Simulation summary

According to r²SCAN+rVV10, Sr2Pb4O4BrCl3 (space group P1) has a hole effective mass (harmonic mean over directions) of 2.677 m0.
At the LDA level, CS2 (space group Cmce) (at 0.5 GPa) (remark: doubtful: it relaxed to a cell whose proportions differ from the given one's by over 8%) shows a hole effective mass (harmonic mean over directions) of 0.844 m0.
According to LDA, tetragonal MgIn₂Se₄ (magnesium indium selenide) (space group No. 111) has a hole effective mass (harmonic mean over directions) of 0.330 m0.
At the r2SCAN level, monoclinic Cs₂Rb₂AgAuP₂ (space group No. 5) (+2.4% [010]/[100] shear strain) shows a hole effective mass (harmonic mean over directions) of 1.717 m0, a strain energy Es of 0.189 meV per atom and a shear stress σs of 0.072 GPa.
According to HSE06, cubic NaBaPbNbO₆ (space group No. 216) (remark: doubtful) has a hole effective mass (harmonic mean over directions) of 1.451 m0.
At the PBEsol level, palmierite-type strontium orthovanadate (biaxial ε∥ = +3%, (0001) plane) (remark: doubtful) shows a hole effective mass (harmonic mean over directions) of 2.191 m0.
According to r2SCAN, orthorhombic CH₂ClI (space group No. 33) (biaxial ε∥ = -1%, (001) plane) has a hole effective mass (harmonic mean over directions) of 2.599 m0.
At the TPSS level, monoclinic SiTe₂ (silicon ditelluride) (space group No. 14) shows a hole effective mass (harmonic mean over directions) of 0.423 m0.
At the r²SCAN+D3(BJ) level, orthorhombic P₂S₃ (diphosphorus trisulfide) (space group No. 62) shows a hole effective mass (harmonic mean over directions) of 0.622 m0.
At the r2SCAN level, monoclinic Cs₃Tl₂GaO₆ (space group No. 12) (biaxial ε∥ = -0.75%, (010) plane) (remark: doubtful) shows a hole effective mass (harmonic mean over directions) of 1.577 m0.
At the HSE06 level, corundum-type In2O3 (space group R-3c) (-3% uniaxial strain along [1-100]) (remark: doubtful) shows a hole effective mass (harmonic mean over directions) of 1.370 m0.
According to r2SCAN, LuGaO3 (space group Pm-3m) has a hole effective mass (harmonic mean over directions) of 0.799 m0.